DFT results

formula & space group & system & theory & remark & result \\
\hline
alpha-zinc orthovanadate & - & Cd atom occupying a vanadium lattice site, substitution level 1/4 & DSH & - & calculated E$_{gap}$ (HOMO-LUMO) 2.825 eV; cell spin magnetic moment 3 μ_B; maximum atom-resolved spin moment 0.866 μ_B \\
CsO3 & P21/c & (001) surface, 7.7 Å film & PBEsol & - & average nearest-neighbor distance 1.755 Å; distance between the top and bottom atomic planes of the slab 6.236 Å; minimum distance between any two atoms 1.316 Å \\
tetragonal YFe$_4$As$_2$ & P4$_2$/mnm & (100) surface plane, film 3.6 angstroms in thickness & HISS & - & density of states N(E) averaged over approximately E$_F$ ± 0.2 eV 0.295 states/eV per atom; spin polarization near E$_F$ 52.81 %; maximum atom-resolved spin moment 3.054 μ_B \\
tetragonal HfIn$_2$ & P4/mmm & - & r²SCAN-L & - & density of states N(E) averaged over approximately E$_F$ ± 0.4 eV 0.701 states/eV per atom \\
LaNi2In & R-3m & (10-10) surface, 7.7 Å film & PBEsol & - & vacuum work function 3.1 eV \\
triclinic ZnVO$_3$ & P-1 & (001) surface plane, film 19.9 angstroms in thickness & r²SCAN+rVV10 & - & electron affinity (EA) 4.3 eV \\
hexagonal RuIr$_3$ & P6$_3$/mmc & Cr atom occupying a Ru lattice site, substitution level 1/6 & r²SCAN+rVV10 & - & density of states N(E) averaged over approximately E$_F$ ± 0.4 eV 1.016 states/eV per atom \\
RuO2 & Pa-3 & Cr substituting for Ru, 1 in 8 & HISS & doubtful: the cell isn't fully relaxed & density of states N(E) averaged over approximately E$_F$ ± 0.4 eV 0.053 states/eV per atom; cell spin magnetic moment 0.000 μ_B; maximum atom-resolved spin moment 2.613 μ_B \\